Simulation summary

Task: estimate the GGA-PBEsol result for As2Hg2Sr in R-3m, no. 166.
Answer: formation energy -0.33 eV/atom

Q: What does r²SCAN give for Ag4Au4Ge in I4/mmm, no. 139?
A: The formation energy is 0.01 eV/atom.

Q: What does vdW-DF3-opt1 give for Ga6NbTi in P4/mmm, no. 123?
A: The formation energy is -0.37 eV/atom.

Task: estimate the GGA-PBEsol result for K2O6RuY in Fm-3m, no. 225.
Answer: formation energy -1.88 eV/atom

Q: What does SCAN give for MoS2Se2W in P-6m2, no. 187 (remark: doubtful: it includes the strain energy of another functional's geometry)?
A: The formation energy is -0.75 eV/atom.

Task: estimate the r²SCAN result for BaCaGe2Zn2 in P-3m1, no. 164.
Answer: formation energy -0.61 eV/atom

Q: What does AM05 give for AlAs5GaIn2Sb in Cm, no. 8?
A: The formation energy is -0.11 eV/atom.

Q: What does r²SCAN give for LaSn2Zn in P4/nmm, no. 129?
A: The formation energy is -0.55 eV/atom.

Q: What does PET-OMat-S (machine-learned potential) give for GaSe in Pnnm, no. 58?
A: The formation energy is -0.50 eV/atom.
In the lab, GaSe (phase not stated) shows a formation enthalpy of -161.2 kJ/mol.

Q: What does r²SCAN give for CoFe3N2Ni2Zn2 in Fmmm, no. 69?
A: The formation energy is -0.11 eV/atom.

Task: estimate the GGA-PBEsol result for AgIn2LiS3Se in P1, no. 1.
Answer: formation energy -0.67 eV/atom

Task: estimate the DFT-LDA result for FePtSi2 in P4/mmm, no. 123 (remark: doubtful: it includes the strain energy of another functional's geometry).
Answer: formation energy -0.33 eV/atom

Task: estimate the MACE-MPA-0 (machine-learned potential) result for Al2OTi6 in P-3m1, no. 164.
Answer: formation energy -0.89 eV/atom

Task: estimate the GGA-PBEsol result for Ag8Ge in I4/mmm, no. 139.
Answer: formation energy 0.03 eV/atom

Q: What does HSE give for As2BaRu in R-3m, no. 166?
A: The formation energy is -0.67 eV/atom.

Q: What does r²SCAN give for As2CaCdRb2 in P-4m2, no. 115?
A: The formation energy is -0.84 eV/atom.

Task: estimate the HSE result for Y2CuAgSn in Amm2.
Answer: formation energy -0.51 eV/atom

Q: What does SevenNet-l3i5 (machine-learned potential) give for GaSc2Zr in P4/mmm, no. 123?
A: The formation energy is -0.29 eV/atom.

Q: What does PET-OMat-S (machine-learned potential) give for Ag3AuLa2Si4 in C222, no. 21?
A: The formation energy is -0.54 eV/atom.

Task: estimate the GGA-PBEsol result for AuCs2CuO4 in Amm2, no. 38.
Answer: formation energy -0.94 eV/atom

Task: estimate the r2SCAN+rVV10 result for Se2TaTe2W in P-6m2, no. 187.
Answer: formation energy -0.42 eV/atom

Q: What does r²SCAN give for Cd3ZnSTe3 in Amm2?
A: The formation energy is -0.56 eV/atom.

Task: estimate the PET-MAD-S 1.6 (machine-learned potential) result for Ag2Al2Cu3 in C2/m, no. 12.
Answer: formation energy -0.09 eV/atom

Q: What does GGA-PBEsol give for Ga2MgSi2 in I4/mmm, no. 139?
A: The formation energy is 0.15 eV/atom.